First-principles data

monoclinic ZrO2 (P21/c), La on Zr's site next to N on O's site, in its lowest form at each charge by r2SCAN (remark: the supercell may bias an open shell's anisotropy; not checked against measurements) -> slope of the formation energy with tensile biaxial strain in the (001) plane (charge +3, Fermi level at the valence band top) -233 meV/%, slope of the formation energy with tensile strain under uniaxial stress along [100] (charge +3, Fermi level at the valence band top) -121 meV/%